H-covered Si(001)-(2×1) with rebonded SB step edges, apart from the reacting sites, reaction NH3(g) → NH2* + H* (dissociative adsorption) at two neighbouring rebonded atoms at a step's foot (bare Si and bare Si), A = 4.73 nm² per surface cell; transition-state theory on rev-vdW-DF2//r²SCAN+rVV10 (remark: r2SCAN+rVV10 missed its lab check on barriers); log10 of the rate constant of crossing the barrier in s⁻¹ (from the adsorbed state, 400 °C) 11.0; log10 of the rate constant of crossing the barrier in s⁻¹ (from the adsorbed state, 600 °C) 11.4; log10 of the rate constant of crossing the barrier in s⁻¹ (from the adsorbed state, 800 °C) 11.6; log10 of the rate constant of crossing the barrier in s⁻¹ (from the adsorbed state, 1000 °C) 11.8
α-cristobalite SiO2(101) terminated by 4.9 non-geminal single silanol groups per nm², reaction O-H* + Si(nPr)(OMe)3 → O-Si(nPr)(OMe)2* + MeOH (first ligand exchange), A = 1.63 nm² per surface cell; transition-state theory on r²SCAN+rVV10 (remark: this method missed its lab check on barriers; a higher saddle may lie on the way); log10 of the rate constant of crossing the barrier in s⁻¹ (from the adsorbed state, 100 °C) 1.0; log10 of the rate constant of crossing the barrier in s⁻¹ (from the adsorbed state, 200 °C) 3.4; log10 of the rate constant of crossing the barrier in s⁻¹ (from the adsorbed state, 300 °C) 4.9; log10 of the rate constant of crossing the barrier in s⁻¹ (from the adsorbed state, 400 °C) 5.9